First-principles data

r²SCAN+rVV10 predicts that a (001)-oriented surface of PbLa3Sb4Se4S8 (Pm) has an E_surf of 0.34 J m-2. DFT (r2SCAN) gives the (100) surface of CaB3N (P21/c) an E_surf of 1.81 J m-2. r²SCAN+U+rVV10 predicts that the (411) surface of Cu5Ga5O10N2 (P2/m) has an E_surf of 1.58 J m-2. DFT (r2SCAN) gives the (12-1) surface of Ta2FeOsAl2 (P21/m) an E_surf of 2.72 J m-2. DFT (r2SCAN) gives a (112)-oriented surface of ScNiGa2 (Cmcm) (no spin) an E_surf of 1.57 J m-2. DFT (r2SCAN) gives the (01-12) surface of MgHf(BO3)2 (R-3) (another cut) (remark: may be polar) an E_surf of 3.08 J m-2. DFT (r2SCAN) gives a (001)-oriented surface of NdCu3Ni4O12 (Immm) an E_surf of 1.04 J m-2. DFT (r2SCAN) gives a (101)-oriented surface of CaCuAl (Imma) an E_surf of 0.92 J m-2. DFT (r2SCAN) gives the (110) surface of Ba4ZnO (P4/nmm) an E_surf of 0.29 J m-2. DFT (r2SCAN) predicts that a (111)-oriented surface of Zr2NbSi2 (P4/mbm) has an E_surf of 2.28 J m-2. DFT (r2SCAN) predicts that a (011)-oriented surface of dilithium imide (Pnma) has an E_surf of 0.19 J m-2. r²SCAN+rVV10 predicts that a (001)-oriented surface of K2PbSnCl6 (P21/c) has an E_surf of 0.22 J m-2. DFT (r2SCAN) predicts that the (10-14) surface of Rh2ZnTe (R-3m) has an E_surf of 0.97 J m-2. DFT (r2SCAN) predicts that the (211) surface of BeSiAs2 (P-4m2) has an E_surf of 1.11 J m-2. DFT (r2SCAN) predicts that a (20-21)-oriented surface of Sc2PN (P63/mmc) has an E_surf of 1.32 J m-2. RPBE gives a (10-1)-oriented surface of Bi4Sb3Te (Pm) an E_surf of 0.15 J m-2. DFT (r2SCAN) gives a (110)-oriented surface of Ca2GaPN4 (I-4) (remark: may be polar) an E_surf of 1.63 J m-2. DFT (r2SCAN) predicts that a (331)-oriented surface of Sr2Pa2O7 (Fd-3m) (remark: may be polar) has an E_surf of 1.17 J m-2. DFT (r2SCAN) predicts that a (100)-oriented surface of LaYCu4 (C2/m) (remark: perhaps lowered by a distortion) has an E_surf of 1.06 J m-2. DFT (r2SCAN) predicts that the (100) surface of Y3Ni8 (Im-3m) has an E_surf of 1.65 J m-2. DFT (r2SCAN) gives the (10-10) surface of ZnTi3N2 (P63/mmc) an E_surf of 1.71 J m-2. DFT (r2SCAN) predicts that the (011) surface of Ba3AgCu2S3F3 (Pmmn) has an E_surf of 0.49 J m-2. r²SCAN+rVV10 gives a (110)-oriented surface of CuAlSi2P4 (I-4) an E_surf of 1.44 J m-2. r²SCAN+rVV10 gives a (010)-oriented surface of Ba4Sb2Te (Cc) an E_surf of 0.67 J m-2. DFT (r2SCAN) gives the (321) surface of Nb3Sb (Pm-3n) an E_surf of 2.13 J m-2. DFT (r2SCAN) predicts that a (010)-oriented surface of Bi2Mg16Cd7Te23 (P1) has an E_surf of 0.35 J m-2. DFT (r2SCAN) gives a (100)-oriented surface of ZrGa2Al (I4/mmm) an E_surf of 1.47 J m-2. r²SCAN+rVV10 predicts that a (0001)-oriented surface of molybdenum(IV) sulfide (P-62c) has an E_surf of 0.16 J m-2. DFT (r2SCAN) predicts that a (001)-oriented surface of Be11CrSe12 (Fdd2) (remark: perhaps lowered by a distortion) has an E_surf of 0.09 J m-2. DFT (r2SCAN) predicts that a (210)-oriented surface of Zr3RuOs2B3 (Pmma) has an E_surf of 2.99 J m-2. DFT (r2SCAN) predicts that a (0001)-oriented surface of Be2HfN2 (P63/mmc) has an E_surf of 1.12 J m-2. DFT (r2SCAN) gives a (110)-oriented surface of ScAlGeO5 (Pbam) (remark: may be polar) an E_surf of 1.88 J m-2.